Simulation summary

Mg3Hf3Cu3ZnIn2 in Imm2; AM05 (remark: doubtful: it includes the strain energy of another functional's geometry); enthalpy of mixing ΔH_mix from the F-43m end members MgHfCuZn and MgHfCuIn: -6.897 meV/atom